Simulation summary

PBEsol+D3(BJ) run on In2Al2As3Sb (space group No. 6) finished: electron effective mass m* = 0.05 m_0
PET-OMAD-S (machine-learned potential) run on RbKBrI (space group P4/mmm) finished: mean atomic volume = 41.9 Å³/atom